First-principles data

Zn4Te3Se (space group R-3m)
functional: GLLB-SC
calculated band gap: 1.25 eV

ScPdAg (space group I4mm)
functional: PBEsol
elastic constant C13: 93.37 GPa
elastic constant C33: 182.6 GPa
elastic constant C44: 54.30 GPa
Poisson's ratio (Hill average): 0.360

Nb8InHgAl2C4 (space group Imm2)
functional: SOGGA
density of states within about 0.4 eV of the Fermi level: 0.423 states/eV per atom

YSc4 (space group I4/mmm)
functional: HISS
calculated band gap: 0.00 eV

Ti3Ru (space group Fm-3m), (110) face, t_film = 4.4 Å
functional: r²SCAN
calculated band gap: 0.00 eV

tungsten tetraboride (space group P63/mmc), (10-10) face, t_film = 7.6 Å
functional: r2SCAN+SOC
work function: 5.33 eV

Ba2TiNbO6 (space group Fm-3m), Pb substituting for Ti, 1 in 4
functional: PET-OMat-S (machine-learned potential)
substitution energy: 6.21 eV

Ag8SbAs2 (space group C2/m)
functional: PBEsol
formation energy: 0.12 eV/atom

Si7CGe6 (space group R3), neutral F interstitial, 28-atom cell, from the pure elements
functional: HSE06
remark: doubtful: it includes the strain energy of another functional's geometry
formation energy: -1.45 eV

BeP2 (space group C2/c), Au substituting for P (site 4 of 5), 1 in 32
functional: PBEsol
substitution energy: 1.40 eV

VMoF6 (space group R-3), (10-10) face, t_film = 4.5 Å
functional: PBEsol
surface energy: 0.54 J/m2

Sc3Cu2Al7 (space group C2/m), V_Sc^{0} defect (16-fold site), 36-site supercell, all Δμ = 0 relative to the elemental phases
functional: MACE-MPA-0 (machine-learned potential)
formation energy: 2.59 eV

InGa5AlSb7 (space group Cm), neutral Al interstitial, 42-atom cell
functional: HSE06
calculated widest gap near the Fermi level: 0.694 eV
calculated gap between filled and empty levels: 0.000 eV

FeCo3 (space group R-3m), (11-20) face, t_film = 3.7 Å
functional: PBEsol+SOC
density of states within about 0.2 eV of the Fermi level: 1.240 states/eV per atom
largest spin moment on one atom: 2.883 μB
largest orbital moment on one atom, in size: 0.109 μB

Ca2Cu3AlGe4 (space group P-4m2), Cu_Ge^{0} defect (site 1 of 3), 30-atom supercell
functional: r²SCAN
density of states within about 0.4 eV of the Fermi level: 0.263 states/eV per atom

La5Ru3Al2 (space group I213), Fe_Ru defect, 1/12 substitution
functional: r2SCAN+rVV10
remark: doubtful: the moment doesn't fit the electron count, so bands are partly filled on this k-mesh
net spin moment of the cell: 2.183 μB
largest spin moment on one atom: 2.271 μB

MgZn2S3 (space group I-4m2), Zn_Mg^{0} defect, 30-site supercell, all Δμ = 0 relative to the elemental phases
functional: PBEsol
formation energy: 1.15 eV

HfTaC2 (space group R-3m), Nb_Ta defect, 1/7 substitution
functional: PET-OMAD-S (machine-learned potential)
substitution energy: 0.17 eV

AcCuTeO6 (space group P312), (11-20) face, t_film = 10.4 Å
functional: HSE06
calculated band gap: 1.69 eV

gallium orthoniobate (space group I41md), (110) face, t_film = 7.0 Å
functional: r²SCAN
ionization energy: 8.15 eV

Zr3TaSe8 (space group R-3m), two-dimensional structure, number of layers: 2
functional: mBEEF
work function: 5.30 eV

ZrMoWO8 (space group Cm)
functional: rSCAN
remark: doubtful: it includes the strain energy of another functional's geometry
formation energy: -2.62 eV/atom

Hf2TiS6, neutral Ti vacancy in a sheet, 36-atom cell, from the pure elements
functional: PBEsol
remark: doubtful
formation energy: 8.32 eV

Pt2Pd (space group I4/mmm), (110) face, t_film = 5.9 Å
functional: SevenNet-0 (machine-learned potential)
surface energy: 1.80 J/m2

double perovskite Ca2FeSbO6, Co_Fe defect, 1/4 substitution
functional: DD-PBE0
remark: not the ground state
calculated widest gap near the Fermi level: 2.351 eV
calculated gap between filled and empty levels: 2.351 eV
net spin moment of the cell: 19 μB
largest spin moment on one atom: 4.122 μB

TiNb2Ga4 (space group I4/mmm), (101) face, t_film = 8.4 Å
functional: PBEsol
surface energy: 1.78 J/m2

Cd4S2TeSe (space group I-4)
functional: vdW-DF3-opt2
hole mass (harmonic mean over directions): 0.177 m_e

Mg2ZnV2O8 (space group C2/m)
functional: HSE06
elastic Debye temperature: 592.9 K

β-PbO2 (space group P42/mnm), (100) surface, 10.0 Å film
functional: HSE06
calculated band gap: 1.16 eV
expt.: bulk PbO2 (β, P42/mnm): optical gap = 1.7 eV

NbW4Mo (space group Amm2)
functional: PBEsol
bulk modulus: 292 GPa

YIrPtSi2 (space group P4/nmm), (100) surface, 4.1 Å film
functional: HSE12
density of states within about 0.2 eV of the Fermi level: 0.568 states/eV per atom

Ca3Pd2Au (space group Cmmm), C_i^{0} defect, 24-atom supercell
functional: LDA
density of states within about 0.4 eV of the Fermi level: 0.426 states/eV per atom